With rev-vdW-DF2, we obtain for the step N₂O* → N₂* + O* on DMBD-precovered Ru(0001) (1.3 DMBD/nm²) (1.59 nm² cell, dmbd: 2,3-dimethylbutadiene) a N-O distance in the transition state (breaking bond) of 1.68 Å, a magnitude of the transition state's imaginary frequency (rigid slab) of 434 cm-1, a net Bader charge on the adsorbate in the transition state of -1.29 e and a zero-point correction to the forward barrier of -0.04 eV.